First-principles data

1. Ta5Re3 in P4/mmm, tetragonal, compare: elements: RPBE RPBE equilibrium volume 17.08 A^3/atom, energy of formation E_f at the RPBE level -0.372 eV/atom